DFT results

Calculations on the (11$\bar{2}$0) facet of Zr$_2$Se (space group P6$_3$/mmc) (6.9 Å slab) with r2SCAN yield a ⟨d$_{NN}$⟩ of 2.709 Å, a film thickness (nucleus to nucleus) of 5.843 Å and a minimum interatomic distance of 2.675 Å.